DFT results

r2SCAN gives an In atom (with a share of the trapped electrons; neighbours O at 2.32, 2.37 and 2.51 Å; nearest metal Zn at 3.05 Å; 3.56 Å from the defect) at interstitial H (charge -1; as a hydroxyl; nearest metals Ga at 2.4 Å, In at 2.6 Å, Ga at 2.7 Å, Zn at 2.8 Å and In at 3.3 Å) in amorphous InGaZnO<sub>4</sub> (a-InGaZnO<sub>4</sub>) (remark: a learned potential made the glass; it may ionize in a larger cell; metals trap two of the electrons, and in HSE06 such forms are almost never as stable as charge +1) a sphere-projected s population difference for the same atom (defective minus defect-free) of 0.41.